Simulation summary

- Mg14VSn [Amm2]: r2SCAN ΔHf 0.01 eV/atom
- Mn2Ni9Zn [P4/mmm]: r2SCAN ΔHf -0.17 eV/atom
- ordered Cs0.5K0.5NaSe [P4mm]: r²SCAN+rVV10 ΔHf -1.30 eV/atom
- RbNaAgCl3 [P2_1/m]: r²SCAN+rVV10 ΔHf -1.66 eV/atom
- ordered YNi2As1.5P0.5 [P-4m2]: r2SCAN ΔHf -0.89 eV/atom
- SrSe [R3m]: r²SCAN+rVV10 ΔHf -2.29 eV/atom; vs experiment: SrSe (Fm-3m): formation enthalpy -385.8 kJ/mol (298 K)
- Ag2Zn2Ga [C2/c]: r2SCAN ΔHf 0.00 eV/atom
- Fe6RhPd5 [Immm]: r2SCAN ΔHf -0.12 eV/atom
- CaZrPd6 [P4/mmm]: r2SCAN ΔHf -0.71 eV/atom
- BaPdInGa [R3m]: r2SCAN ΔHf -0.61 eV/atom
- Cs6Au5H [C2/m]: r2SCAN ΔHf -0.28 eV/atom
- TaRh2Cu [P4/mmm]: r2SCAN ΔHf -0.49 eV/atom
- ordered Ba0.25Sr0.75Pd2 [R3m]: r2SCAN ΔHf -0.65 eV/atom
- Ta6W5Ga [Immm]: r2SCAN ΔHf -0.11 eV/atom
- Sr3PtZn [P2_1/m]: r2SCAN ΔHf -0.48 eV/atom
- ordered La2In0.5Al0.5 [C2/m]: r2SCAN ΔHf -0.37 eV/atom
- Y10PtAl3 [P6_3/mmc]: r2SCAN ΔHf -0.43 eV/atom
- C32H28Cl2CuN4 [P-1]: r²SCAN+rVV10 ΔHf -0.05 eV/atom
- La5Ge2P2 [Cmce]: r²SCAN+rVV10 ΔHf -1.27 eV/atom
- Nb2PtGa [P2_1/m]: r2SCAN ΔHf -0.52 eV/atom
- La2Cu3In5 [Ibam]: r2SCAN ΔHf -0.43 eV/atom
- Sc5Te3 [P6_3/mcm]: r2SCAN ΔHf -0.92 eV/atom
- Co6OF11 [P1]: r²SCAN+U ΔHf -2.23 eV/atom
- ScMg4Pt15 [P4/mmm]: r2SCAN ΔHf -0.72 eV/atom
- La2MnPt3Sb4 [P-4m2]: r2SCAN ΔHf -0.90 eV/atom
- Zr2Rh2Zn [Immm]: r2SCAN ΔHf -0.72 eV/atom
- Pd12AuIn3 [P4/mmm]: r2SCAN ΔHf -0.38 eV/atom
- AmMgH4 [Cmc2_1]: r2SCAN ΔHf -0.43 eV/atom
- CaNi2B [P6_222]: r2SCAN ΔHf -0.26 eV/atom
- Ag2CuSb [P4/mmm]: r2SCAN ΔHf 0.13 eV/atom
- PtCu3Au2 [Cmmm]: r2SCAN ΔHf -0.11 eV/atom
- Cs5OsO6 [C2/m]: r2SCAN ΔHf -1.47 eV/atom